r²SCAN gives a C–La defect pair (C_O–La_Al) in α-aluminum oxide (space group R3̄c) (charge 0) a q_Bader(Al) for one atom 2.2 Å from the defect center of 2.46 e, an average Bader charge of 2 Al atoms 2.3 Å from the defect center of 2.46 e, a q_Bader(O) for one atom 2.5 Å from the defect center of -1.63 e, a q_Bader(O) for one atom 2.6 Å from the defect center of -1.65 e, a Bader charge of one O atom 2.7 Å from the defect center (lower value of the 2 types at that distance) of -1.68 e and a partial charge q from Bader analysis of one O atom 2.7 Å away from the defect center, the higher in signed value of 2 types there of -1.62 e.
r²SCAN predicts that C on N's site next to Y on Al's site in wurtzite AlN (space group P63mc) (charge +3) has a q_Bader(Al) for one atom 3.8 Å from the defect center of 2.40 e, a q_Bader(N) for one atom 4.7 Å from the defect center of -2.44 e and a q_Bader(Al) for one atom 5.2 Å from the defect center of 2.38 e.